Computed values

RuFeRhGa in F-43m; SevenNet-0 (machine-learned potential); shear modulus (Hill average) 23.31 GPa; Young's modulus (Hill average) 67.36 GPa; elastic constant C11 213.5 GPa; elastic constant C12 197.8 GPa; elastic constant C44 46.40 GPa; Poisson's ratio (Hill average) 0.445